Calculated properties

Q: What does PBEsol on r²SCAN+rVV10 geometries give for a ferroelectric o-phase (Pca21) Hf0.5Zr0.5O2 (001) layer between two grounded Ta-terminated TaN (111) contacts (8 cation planes thick, ordered alloy, rock-salt TaN strained to fit the film, abrupt single-domain model, polarization counted from cubic fluorite, with 1/2 O added and 1/2 H added for each outermost cation at its top interface, polarized toward the top interface) (remark: not checked against measurements; an electrode reconstructed; an electrode reconstructed in the reference capacitor; includes any change in the interface's reconstruction)?
A: The energy change from the stoichiometric interface (relative to O2 and H2 at 0 K, uncorrected) is -5.02 eV per OH added.